[rVV10] MnV2S6 (C2/m), sheet, 1 layer (remark: doubtful): net magnetization = 0.1 Bohr magnetons per atom
[PBEsol+SOC] yttrium cobalt antimonide (YCoSb2) (No. 129): net magnetization = 0.2 Bohr magnetons per atom